Computed values

Formula & Space group & Case & experiment & Method & Superconducting transition temperature from isotropic Eliashberg theory [K] \\
\hline
HfP & Fm-3m, No. 225 & - & - & isotropic Eliashberg theory in r2SCAN & 5.0 \\
Ti$_6$ON$_5$ & C2/m, No. 12 & - & - & isotropic Eliashberg theory in r2SCAN & 17.8 \\
BaSi & Cmcm, No. 63 & - & - & isotropic Eliashberg theory in r2SCAN & 0.0 \\
Ti$_2$InN MAX phase & - & spin-orbit: if heavy & superconducting temperature 7.5 K & isotropic Eliashberg theory in r2SCAN & 1.1 \\
BaIn$_2$Ge$_2$ & P-3m1, No. 164 & - & - & isotropic Eliashberg theory in r2SCAN & 0.0 \\
BaMgZn2 & Pnma & - & - & isotropic Eliashberg theory in r2SCAN & 0.8 \\
Ag$_3$Cd & I4/mmm, No. 139 & - & - & isotropic Eliashberg theory in r2SCAN & 0.0 \\
L21 HoCu₂In & - & - & - & isotropic Eliashberg theory in r2SCAN & 0.0 \\
Sc$_3$Be$_2$Si$_4$ & C2/m, No. 12 & - & - & isotropic Eliashberg theory in r2SCAN & 0.0 \\
Ti$_3$AlO & Cmcm, No. 63 & - & - & isotropic Eliashberg theory in r2SCAN & 0.4 \\
La$_2$Ni$_3$ZnSi$_4$ & P-4m2, No. 115 & - & - & isotropic Eliashberg theory in r2SCAN & 0.0 \\
Y6As5S & C2/m & - & - & isotropic Eliashberg theory in r2SCAN & 0.0 \\